[r2SCAN meta-GGA] AuIn3O6 (P-1): E_f = -1.40 eV/atom